Within HSE, SrCaPd4In2 in P-6m2 is found to have an electronic density of states near the Fermi level (within about 0.4 eV) of 0.396 states/eV per atom.
Within r²SCAN, a neutral vacancy on the Cu sublattice (site 1 of 2) in ZrCu$_{6}$Ga$_{6}$ in C2/m (26-atom cell) is found to have an electronic density of states near the Fermi level (within about 0.4 eV) of 0.274 states/eV per atom.